A Cl atom (bonded to 2 Al and Ni of the surface) of reacted SOCl2 (split into OS (on Al and Ni) and 2 × Cl (on Al and Ni)) on bare NiAl(110) surface (at a coverage of 1.08/nm²) was studied in r2SCAN+rVV10 (remark: other products may be lower), where its shortest Cl–Al_surf bond distance equals 2.35 angstrom, its largest Cl(adsorbate)–Al(surface) bond distance equals 2.59 angstrom, its d(Cl–Ni_surf) equals 2.40 angstrom and its height above the topmost non-hydrogen atom of the adsorbate-free surface equals 1.8 angstrom.